- 4H-silicon carbide, O_i center, spin-polarized, total moment 1 μB at charge state +1 and 0 μB at charge state 0, not the lowest-energy structure but a metastable one at charge state 0: HISS (remark: other motions may carry the capture; the carrier changes its orbital on the way; from an extrapolated curve; such barriers missed their lab check, and real ones can be far lower) Marcus-theory energy barrier to electron capture, initial charge +1 0.27 eV
- beta-silicon nitride, Ir_i center, total spin moment of 1 μB in the +2 charge state and 2 μB in the +1 charge state: HSE06 (remark: a lower electronic state was found; the carrier changes its orbital on the way; such barriers missed their lab check, and real ones can be far lower) Marcus-theory energy barrier to electron capture, initial charge +2 2.14 eV, nonradiative hole capture barrier in the Marcus approximation, charge state +1 before capture 0.04 eV
- wurtzite gallium(III) nitride, As_N center, total spin moment of 1 μB in the +1 charge state and 0 μB in the 0 charge state: r2SCAN (remark: from an extrapolated curve; such barriers missed their lab check, and real ones can be far lower) nonradiative hole capture barrier in the Marcus approximation, charge state 0 before capture 0.05 eV
- baddeleyite-type hafnium dioxide, Se_O center, O site with 3 Hf ligands, mean bond length 2.08 Å, net spin moment 1 μB when the charge is +1 and 0 μB when it is 0: DD-r²SCAN (remark: it has rearranged away from the named sites; one charge is never the lowest (negative U); the host also self-traps holes; such barriers missed their lab check, and real ones can be far lower) nonradiative hole capture barrier in the Marcus approximation, charge state 0 before capture 0.31 eV
- diamond cubic silicon, nearest-neighbor H_i–Pd_Si pair, total spin moment of 0 μB in the +1 charge state and 1 μB in the 0 charge state: r2SCAN (remark: the carrier changes its orbital on the way; such barriers missed their lab check, and real ones can be far lower) Marcus-theory energy barrier to electron capture, initial charge +1 0.41 eV, ΔEb for hole capture, q = 0 (classical, from potential energy curves along the configuration coordinate) 0.17 eV, nonradiative hole capture barrier in the Marcus approximation, charge state 0 before capture 0.07 eV
- β-gallia, Mg_Ga center, Ga site with 6 O ligands, mean bond length 2.00 Å, net spin moment 1 μB when the charge is 0 and 0 μB when it is -1: DD-r²SCAN (remark: the carrier changes its orbital on the way; the host also self-traps holes; this level is far from its measurements; such barriers missed their lab check, and real ones can be far lower) nonradiative hole capture barrier in the Marcus approximation, charge state -1 before capture 0.01 eV
- monoclinic zirconium oxide, Ru_Zr center, total spin moment of 3 μB in the +1 charge state and 2 μB in the 0 charge state: HSE06 (remark: such barriers missed their lab check, and real ones can be far lower) Marcus-theory energy barrier to electron capture, initial charge +1 1.95 eV
- quartz (silicon dioxide) (P3221), Si_i center, spin-polarized, total moment 0 μB at charge state +2 and 1 μB at charge state +1, not the lowest-energy structure but a metastable one at charge state +1: r2SCAN (remark: one vibration describes it poorly; such barriers missed their lab check, and real ones can be far lower) Marcus-theory energy barrier to electron capture, initial charge +2 0.23 eV, nonradiative hole capture barrier in the Marcus approximation, charge state +1 before capture 0.91 eV
- HfZrO4 (Pc), interstitial H, net spin 1 μB at charge 0 and 0 μB at charge -1: HSE06 (remark: one charge is never the lowest (negative U); a lower electronic state was found; the host also self-traps holes; such barriers missed their lab check, and real ones can be far lower) nonradiative hole capture barrier in the Marcus approximation, charge state -1 before capture 0.00 eV
- zinc-blende SiGe (F-43m), Y on Si's site, an ordered alloy, net spin 1 μB at charge 0 and 0 μB at charge -1: r2SCAN (remark: other motions may carry the capture; such barriers missed their lab check, and real ones can be far lower) Marcus-theory energy barrier to electron capture, initial charge 0 0.22 eV